First-principles data

Compound & Symmetry & System & Theory & Remark & Result \\
\hline
low quartz (silicon(IV) oxide) & - & B substituting for Si paired with a vacant O site, charge +1, atom: B with 3 O at 1.35 to 1.37 Å, part of the defect & DFT (r2SCAN) & - & net Bader charge on B in the ground state 2.39 e \\
Ru & P63/mmc & interstitial B at the coherent twin boundary on (10-12) & DFT (r2SCAN) & - & Q_Bader(B), lowest-energy fault site -0.10 e; shortest interatomic distance from B at its lowest-energy position in the fault 2.026 Å; QTAIM charge of B at a site remote from the fault -0.13 e; dNN(B) far from the fault 2.017 Å; ΔV_rel at a site remote from the fault plane 8.5 Å3 \\
boron nitride & F-43m & H at an interstitial site, charge -1 & DFT (r2SCAN) & - & B Bader charge (one atom, 1.2 Å from the defect center) 2.10 e; avg. Bader charge (3 B sites, 1.6 Å from defect center) 2.19 e; avg. Bader charge (6 N sites, 1.9 Å from defect center) -2.21 e; avg. Bader charge (5 B sites, 3.0 Å from defect center) 2.20 e; N Bader charge (one atom, 3.2 Å from the defect center) -2.15 e; avg. Bader charge (3 B sites, 3.9 Å from defect center) 2.20 e \\
elemental silicon & Fd-3m & B_Si at the (111) intrinsic stacking fault, charge 0, with its carrier, as in a heavily doped crystal & r2SCAN (VASP) & - & boron Bader net charge at the nearest site to the fault plane -1.1 e; d_min(B–Si) at the site closest to the fault plane 2.088 Å; B off-site displacement (site nearest the fault plane) 0.00 Å; QTAIM charge of B at a site remote from the fault -1.2 e; shortest B–Si bond length far from the fault 2.077 Å; distance of the B atom from its ideal site in the bulk-like region far from the fault 0.00 Å \\
clean (110)-oriented RuAl surface & - & B atom (bonded to 4 H and B, and to Ru of the surface) of intact adsorbed B2H6, coverage 1.00 per nm² & r2SCAN on r2SCAN+rVV10 geometries & at best metastable, as a reacted form is lower & net Bader charge of the boron atom in the ground state 1.62 e; q_Bader(B) with the core hole (hole charge included) -0.35 e; core-hole-induced increase in the adsorbate's Bader electron count (overestimates CT) 0.82 \\
Si2N2O & Cmc21 & B on Si's site next to a vacancy of N, charge 0, atom: B with 1 O at 1.38 Å and 2 N at 1.46 to 1.49 Å, part of the defect & DFT (r2SCAN) & - & net Bader charge on B in the ground state 2.28 e \\
B interstitial in a-Ru50Ta50 & - & relaxed from the largest voids, mean over sites & DFT (r2SCAN) & a learned potential made the glass & net Bader charge on B in the relaxed resting position -0.80 e; Bader atomic volume of B in the relaxed resting position 9.3 Å3; magnetic moment of B at rest (not at a saddle point) 0.0 μB; relaxed NN distance around B 2.15 Å \\
4H-carborundum & - & B substituting for C paired with F substituting for C, 4H polytype, charge 0, on the C site with 4 Si at 1.89 Å, atom: B with 4 Si at 1.92 to 1.97 Å, part of the defect & DFT (r2SCAN) & - & net Bader charge on B in the ground state -2.42 e \\
hydroxylated monoclinic HfO2(-111) surface (2.3 terminal OH/nm², 2.3 bridging OH/nm²) & - & B atom (bonded to 4 H and B; one of 2 alike) of intact adsorbed B2H6, coverage 0.76 per nm² & r2SCAN on r2SCAN+rVV10 geometries & at best metastable, as a reacted form is lower & net Bader charge of the boron atom in the ground state 1.82 e; q_Bader(B) with the core hole (hole charge included) -0.07 e; core-hole-induced increase in the adsorbate's Bader electron count (overestimates CT) 0.17; max–min spread in initial-state B 1s chemical shifts among like atoms 0.33 eV \\
gaseous borazine & - & B atom (bonded to H and 2 N; one of 3 alike), isolated molecule & r2SCAN on r2SCAN+rVV10 geometries & - & net Bader charge of the boron atom in the ground state 2.09 e; q_Bader(B) with the core hole (hole charge included) 1.02 e \\